Computed values

HSE06 run on Nb-doped monoclinic ZrO2 (P21/c) with 12.5% of cation sites doped and charge-compensating cation vacancies on 3.12% of cation sites, σ = 0, single SQS configuration, Zr27Nb4O64 finished: mean static permittivity (at fixed strain) = 20.7, lowest principal static permittivity (at fixed strain) = 17.2, middle principal static permittivity (at fixed strain) = 21.3, highest principal static permittivity (at fixed strain) = 23.7
rev-vdW-DF2 run on Al-terminated Al3Ti(110) slab carrying adsorbed Al(N(CH3)2)(C2H5) finished: C-N bond length within the adsorbate = 1.48 Å
r²SCAN run on amorphous oxide with a metal composition of In:Ga:Zn = 1:3:2, Ga atom (bonded to 4 O; 3.45 Å from the defect) at an O vacancy holding two H (charge +2; as one H on metal and a hydroxyl; the missing O was bonded to 1 In, 1 Ga and 2 Zn; nearest metals Ga at 1.7 Å, Zn at 2.1 Å, Zn at 2.3 Å, In at 2.8 Å and Ga at 3.5 Å) (remark: not checked against measurements; a learned potential made the glass; without the cell's charged background, about 0.2 eV higher per unit of positive charge; with the core hole its sign may differ) finished: initial-state Ga 1s binding-energy shift (relative to its element's mean in the defect-free film) = -0.04 eV, initial-state Ga 1s binding-energy shift (relative to the same atom without the defect) = -0.03 eV
RPBE//rev-vdW-DF2 run on reaction TiCpCl* → TiCl* + (Cp)* on Si-terminated C49-TiSi2(021) (axes a < c < b) (remark: this method puts whole depositions too far uphill; the surface itself rearranges) finished: reaction energy (each species adsorbed separately) = 0.79 eV